clean (0001) surface of ruthenium, surface Ru atom (bonded to 9 Ru, and to N and C of the adsorbate; 0.1 Å above the adsorbate-free surface's top heavy atom) beside intact adsorbed imidazole, coverage 0.99 × 10¹⁴ cm⁻² | r2SCAN on r2SCAN+rVV10 geometries | ground-state Bader charge of Ru: 0.14 e | Bader charge on Ru in the core-hole state, including the charge of the hole: -0.15 e